Calculated properties

With rev-vdW-DF2, we obtain for Cu(CH3CH(CH2)CH3) adsorbed on Al/Cu-terminated θ-CuAl2(101) (remark: a bond is so stretched that an adsorbate may be little more than its pieces) a shortest Cu–Al bond length between adsorbate and surface of 2.38 angstrom, a shortest Cu_ads–Cu_surf distance of 2.54 angstrom, a shortest C–Al bond length between adsorbate and surface of 2.06 angstrom and a maximum C–C bond distance in the adsorbate of 1.54 angstrom.